* K2TbDyS4 (#10): r2SCAN+rVV10 nearest-neighbour bond length d(Dy–S) 2.75 Å, nearest-neighbour bond length d(Tb–S) 2.76 Å, nearest-neighbour bond length d(K–S) 3.16 Å
* DyAuIn (P-62m): DFT-r2SCAN mean Bader effective charge QB of Dy 1.63 e, mean Bader effective charge QB of Au -1.63 e, mean Bader effective charge QB of In 0.00 e